First-principles data

bare C54-TiSi2(001), surface Ti atom (bonded to 8 Si, and to S of the adsorbate; level with the adsorbate-free surface's top heavy atom) beside intact adsorbed EtSH, coverage 0.64 per nm² by RPBE ΔSCF on r²SCAN+rVV10 geometries (remark: its lab check passed, but had no case like this; the thin slab distorts; the surface is metastable, as it has a lower form) => Ti 2p3/2 relative binding energy (substrate line set to zero) 0.47 eV
bare TiN(100), surface Ti atom (bonded to 5 N, and to O of the adsorbate; 0.1 Å below the adsorbate-free surface's top heavy atom; one of 2 alike) beside reacted hexafluoroacetylacetone (enol) (split into C5H2F5O2 (on Ti) and F (on Ti)), coverage 0.86 per nm² by PBEsol ΔSCF on r²SCAN+rVV10 geometries (remark: its lab check passed, but had no case like this; other products may be lower) => Ti 2p3/2 relative binding energy (substrate line set to zero) 0.14 eV